DFT results

| compound | space group | method | mean atomic volume [Å^3/atom] |
|---|---|---|---|
| Ni8Co3Mn3O16 | C2/m, #12 | r2SCAN+U | 9.9 |
| Cr2HfO8 | Cmcm | r2SCAN+rVV10 | 15.7 |
| Cd3SeS2 | Immm, #71 | DFT (r2SCAN) | 21.2 |
| Nd11As12Se11 | Pm | r2SCAN+rVV10 | 24.0 |